| crystal | case | theory | remark | lower bound on the transition state's imaginary frequency [cm-1] |
|---|---|---|---|---|
| F-terminated α-cristobalite SiO2(101) (4.9 F nm⁻²) | etch step (*O)SiF3 + CF2(g) → SiF3-CF2-*O (CF2 inserting into the Si-O back bond; once the site has reacted with 2 HF), 1.63 nm² slab model | r2SCAN+rVV10 | so low a frequency is only rough | 147 |